First-principles data

According to LAK on r²SCAN geometries, InGaZnO4 (R3m) with W on 6.25% of the Zn sites (7.7×10²⁰ cm⁻³) (crystal with Ga and Zn in separate layers, periodic array of neutral dopants, at the undoped r2SCAN lattice, site symmetry 3m, no spin-orbit coupling) (remark: not checked against measurements) has a W d-band center (minority spin, in the conduction band) relative to the valence band maximum of 4.97 eV, an E_min − E_VBM of the minority-spin W d level in the conduction band of 4.60 eV, a highest energy of the minority-spin W d-like states in the conduction band above the top of the valence band of 5.27 eV, an occupancy of the minority-spin W d level in the conduction band of 0.0 % and a fraction on the tungsten atom of the minority-spin W d level in the conduction band of 53 %.